Simulation summary

| crystal | space group | theory | strongest infrared line in HSE06 [cm⁻¹] | strength of the strongest infrared line in HSE06 [km/mol per formula unit] | strength per volume of all the infrared lines in HSE06 [km/mol per Å³] | share of the strongest infrared line in the strength of all, in HSE06 [%] | highest vibration at Γ, without the longitudinal shift, in HSE06 [cm⁻¹] |
|---|---|---|---|---|---|---|---|
| tetragonal Cu2AlBSe4 | No. 82 | HSE06 | 568 | 658 | 12.45 | 34 | 568 |